RPBE predicts that a Ni adatom on Co(0001) has a nearest Co neighbor distance at the minimum-energy binding site of 2.32 Å, a had at the global-minimum site (zero at the clean surface's outermost atom) of 1.79 Å, a q_Bader at the most stable adsorption site of -0.04 e, an abs(μ_spin) on the adatom (Hirshfeld, lowest site) of 0.95 μB and a hcp−fcc hollow-site energy difference of -0.113 eV.